HSE06 predicts that YSb3Se6 in P21/m has a calculated band gap of 1.0 eV.
HSE06 gives CaCu$_{3}$Ge$_{4}$O$_{12}$ in Im$\bar{3}$, #204 a calculated least direct gap of 4.02 eV.
r2SCAN gives Pt$_{6}$AlGe in P4/mmm, #123 (remark: metallic, and in good metals electrons carry most of the heat) a bulk over shear modulus of 3.04, a longitudinal sound speed of 4.41 km/s, a transverse sound speed of 2.11 km/s, a mean sound speed of 2.37 km/s, a Debye temperature of 287 K and a minimum lattice thermal conductivity of 0.79 W/(m K).
r2SCAN predicts that K2NpO4(O2) in C2/m has an energy above hull of 113 meV/atom, a cohesive energy of 4.58 eV/atom, a density of 4.01 g/cm³ and a formation energy with spin-orbit coupling of -2.039 eV/atom.
r2SCAN gives Mg$_{2}$InGa$_{6}$ in Immm, #71 a states at the Fermi level per eV per atom of its element (In 5s) of 0.17, a states at the Fermi level per eV per atom of its element (In 5p) of 0.25, a states at the Fermi level per eV per atom of its element (Ga 4s) of 0.056 and a states at the Fermi level per eV per atom of its element (Ga 4p) of 0.30.
r2SCAN gives Ba$_{3}$MgRuIrO$_{9}$ in P$\bar{3}$m1, #164 a formation energy of -2.2 eV per atom.
r2SCAN gives Sc$_{7}$Au$_{3}$N$_{2}$ in Cmmm, #65 a nearest neighbours (Sc–N) of 2.15 Å and a nearest neighbours (Sc–Au) of 2.98 Å.
r2SCAN predicts that Zr$_{2}$RhSi in Amm2, #38 has a width of hyperbolic range of 0.00 eV and a mean interband ε2 from 800 to 2500 nm of 37.
r²SCAN+U predicts that Ba$_{3}$Co$_{2}$RuO$_{9}$ in Cm, #8 has a mean Bader basin volume (Ba) of 21.9 Å³, a mean Bader basin volume (Co) of 6.9 Å³, a mean Bader basin volume (Ru) of 9.7 Å³ and a mean Bader basin volume (O) of 12.1 Å³.
r²SCAN+rVV10 gives C$_{15}$H$_{14}$Cl$_{2}$ in P$\bar{1}$, #2 a nearest neighbours (C–H) of 1.08 Å, a nearest neighbours (C–C) of 1.21 Å and a nearest neighbours (C–Cl) of 1.81 Å.
r²SCAN+rVV10 gives Cs2PtSe2 in Immm a gap slope with pressure of 2.6 meV/GPa, a calculated gap slope with log volume of -0.08 eV, a calculated least direct gap slope with log volume of -1.38 eV and a hydrostatic bulk modulus of 31.4 GPa.
r²SCAN+U+rVV10 gives RbVBr$_{3}$ in P6$_{3}$cm, #185 a mean field temperature of 383 K and a Curie Weiss temperature of -402 K.
r2SCAN gives MgZr$_{4}$Au$_{5}$ in P4/mmm, #123 a permittivity at 633 nm (ε1) of -5.3 and a permittivity at 633 nm (ε2) of 10.
In the lab, RbClO4 (Pnma) shows a bulk modulus of 17.1 GPa. r2SCAN gives high-temperature cubic rubidium perchlorate a bulk modulus of 16 GPa.
r2SCAN predicts that Eu$_{2}$O$_{2}$(SO$_{4}$) (europium oxysulfate) in C2/c, #15 has a field gradient Vzz (S) of 0.81 ×10²¹ V/m², a field gradient's asymmetry (S) of 0.02, a quadrupole coupling size (S) of 1.35 MHz and a highest NQR line (S) of 0.677 MHz.
r2SCAN predicts that LaY$_{2}$Co in Cmcm, #63 has a states at the Fermi level per eV per atom of its element (La 5d) of 1.03, a states at the Fermi level per eV per atom of its element (La 4f) of 0.12, a states at the Fermi level per eV per atom of its element (Y 4d) of 0.93 and a states at the Fermi level per eV per atom of its element (Co 3d) of 0.49.
r2SCAN predicts that Pa$_{2}$VO$_{6}$ in Pnnm, #58 has an energy above hull of 80 meV/atom, a cohesive energy of 7.29 eV/atom, a density of 7.50 g/cm³ and a formation energy with spin-orbit coupling of -3.485 eV/atom.
r2SCAN gives Sc8Co2Ru in C2/m a volume of 19 Å³ per atom.
r²SCAN+rVV10 predicts that Tl$_{2}$HgBe$_{2}$F$_{8}$ in R$\bar{3}$m, #166 has a mean electron effective mass of 2.30 electron masses.
r2SCAN predicts that SrPd$_{2}$SnP in P4/nmm, #129 has a states at the Fermi level of 0.47 per eV per atom.
r²SCAN+rVV10 predicts that C$_{17}$H$_{17}$N$_{3}$ in P$\bar{1}$, #2 has an electron mass (at 20° from [1−10]) of 1.7 m_e, an electron mass (at 8° from [011]) of 2.4 m_e and an electron mass (at 31° from [110]) of 3.4 m_e.
r²SCAN+rVV10 gives TaTe$_{5}$ in Cmcm, #63 a reflectance (450 nm) of 41 %, a reflectance (550 nm) of 42 %, a reflectance (633 nm) of 42 % and a reflectance (650 nm) of 43 %.
r2SCAN gives SrAg(SO$_{4}$)$_{2}$ in P$\bar{1}$, #2 an elastic constant (C11) of 126 GPa, an elastic constant (C12) of 46.6 GPa, an elastic constant (C13) of 45.1 GPa, an elastic constant (C22) of 84.0 GPa, an elastic constant (C23) of 40.2 GPa and an elastic constant (C33) of 70.8 GPa.
r²SCAN+rVV10 predicts that Y$_{6}$GaTe$_{3}$S$_{2}$ in C2/m, #12 has a states at the Fermi level of 0.39 per eV per atom.